Calculated properties

| formula | case | theory | remark | activation barrier (from the adsorbed state) [eV] | transition-state energy (relative to the separated reactants) [eV] | reverse barrier (from the adsorbed products) [eV] |
|---|---|---|---|---|---|---|
| α-cristobalite SiO2(101) with 4.9 single silanols per nm² | reaction O-AlMeCl* + H2O2 → O-AlCl(OOH)* + CH4 (co-reactant's ligand exchange; following O-H* + AlMe2Cl → O-AlMeCl* + CH4; the grafted Al is bonded to one O and one OH of the surface), 1.63 nm² cell | HSE06-D3(BJ)//r2SCAN+rVV10 with a CCSD(T) cluster correction | r2SCAN+rVV10 missed its lab check on barriers | 1.27 | 0.45 | 2.18 |